{"formula": "Ti₂CN", "sg": "No. 166", "xc": "DFT (LDA)", "spin-fluctuation repulsion parameter μₛ": 0.06}
{"formula": "Co₂Sc₃Ge₃", "sg": "No. 63", "xc": "DFT (LDA)", "spin-fluctuation repulsion parameter μₛ": 0.69}
{"formula": "Al₁₂Pd₇Y₂", "sg": "No. 174", "xc": "DFT (LDA)", "spin-fluctuation repulsion parameter μₛ": 0.03}
{"formula": "B2 GaRu", "xc": "DFT (LDA)", "spin-fluctuation repulsion parameter μₛ": 0.31}